Formula & Symmetry & System & Theory & Typical spacing from one hafnium atom to the closest other hafnium atom [angstrom] & Typical interatomic distance from hafnium to the closest rhodium atom [angstrom] & Typical spacing from one rhodium atom to the closest other rhodium atom [angstrom] \\
\hline
rhodium (Rh) & Fm-3m & randomly distributed substitutional Hf on Rh sites, defect-to-lattice-site ratio 2.9:100 & DFT (PBEsol) & 4.18 & 2.67 & 2.65 \\